Calculated properties

rev-vdW-DF2//r2SCAN+rVV10 run on (111)-oriented TiN terminated by a full monolayer of NH instead of the next plane of nitrogen, reaction Ru(tmm)(CO)3 → Ru(tmm)(CO)2* + CO (Ru(tmm)(CO)3 = tricarbonyl(trimethylenemethane)ruthenium), 0.93 nm² periodic slab model (remark: not checked against measurements; a product has no bond to the surface, and might desorb) finished: adsorbed-product state energy with respect to the isolated reactants = 0.99 eV, E(separated products) − E(separated reactants) = 1.17 eV, gaseous product desorption energy = 0.18 eV
optB88-vdW//r2SCAN+rVV10 run on bare a-HfO₂, reaction Hf(MeCp)2Me(OMe) → Hf(MeCp)2(OMe)* + Me* (Hf(MeCp)2Me(OMe) = methoxo(methyl)bis(methylcyclopentadienyl)hafnium), 1.19 nm² periodic slab model (remark: not checked against measurements; one patch of a glass that a learned potential made) finished: adsorbed-product state energy with respect to the isolated reactants = -2.75 eV
ωB97M-V//r2SCAN+rVV10 run on model SiOCH: methylated a-SiO₂, 2.8 Si-CH₃ nm⁻², 1.4 OH nm⁻², reaction [C2H3O2]* + CoCp(CO)2 → [C2H3O2]Co(C5H5)(CO)* + CO (CoCp(CO)2 = dicarbonyl(cyclopentadienyl)cobalt) at a full inhibitor layer of acetic acid (bound by AcOH + OH* → C2H3O2* + H2O; 0.7 per nm²), 1.45 nm² periodic slab model (remark: not checked against measurements; one patch of a glass that a learned potential made; the slab may have a lower form) finished: adsorbed-product state energy with respect to the isolated reactants = 0.90 eV, E(separated products) − E(separated reactants) = 1.05 eV
r2SCAN+rVV10 run on bare Cu(111) slab, reaction Hf(OiPr)4 → C12H27HfO4* + H* (by C-H scission; Hf(OiPr)4 = tetraisopropoxohafnium) at a full inhibitor layer of acetic acid (bound by AcOH → C2H3O2* + ½ H2; 6.7 per nm²), 1.48 nm² periodic slab model (remark: not checked against measurements; a product has no bond to the surface, and might desorb; the inhibitors move aside, over an unknown barrier) finished: adsorbed-product state energy with respect to the isolated reactants = 1.23 eV